At the r2SCAN level, the (0001) surface of MnFe6Ga in P-6m2 (ending in Fe3Ga over MnFe3 and, on the other side, ending in MnFe3 over Fe3Ga) shows a mean surface energy of 1.97 J/m² and a mean tensile surface stress averaged over directions of 1.9 N/m.

At the r2SCAN level, the hexagonal WRu3 (0001) surface in P-6m2, no. 187 (top layer Ru, then Ru and W and, on the other side, top layer Ru, then W) shows a mean surface energy of 2.43 J/m² and a mean tensile surface stress averaged over directions of 1.9 N/m.

At the r²SCAN+rVV10 level, the hexagonal Ho5Sb3 (10-11) surface in P63/mcm, no. 193 (top layer Sb, then Ho and, on the other side, top layer 2 Ho, then Sb) shows a mean surface energy of 1.28 J/m² and a mean tensile surface stress averaged over directions of 1.3 N/m.

At the r2SCAN level, the orthorhombic Y4CS2 (110) surface in Cmmm, no. 65 (top layer S, then 2 Y and, on the other side, top layer 2 Y, then CS) shows a mean surface energy of 1.14 J/m² and a mean tensile surface stress averaged over directions of 0.3 N/m.

At the r2SCAN level, the cubic Mg13Al14 (100) surface in Im-3m, no. 229 (top layer Mg5Al4, then 4 Mg and, on the other side, top layer 4 Mg, then 4 Al) shows a mean surface energy of 0.84 J/m² and a mean tensile surface stress averaged over directions of 0.9 N/m.

According to r2SCAN, the orthorhombic Ba2SrPt (010) surface in Pnna, no. 52 (top layer Sr, then Ba and, on the other side, top layer Ba, then Pt) has a mean surface energy of 0.42 J/m² and a mean tensile surface stress averaged over directions of 0.1 N/m.

According to r2SCAN, the cubic CaAu3Ga (110) surface in Pa-3, no. 205 (top layer Ga (out of Ca2Ga2), then Au and, on the other side, top layer Au, then Ca2Ga (out of Ca2Ga2) and Au) has a mean surface energy of 0.91 J/m² and a mean tensile surface stress averaged over directions of 1.0 N/m.

At the r2SCAN level, the (001) surface of CaLaPdZn in Amm2 (ending in La over Pd and, on the other side, ending in Ca over Zn) shows a mean surface energy of 0.62 J/m² and a mean tensile surface stress averaged over directions of 0.8 N/m.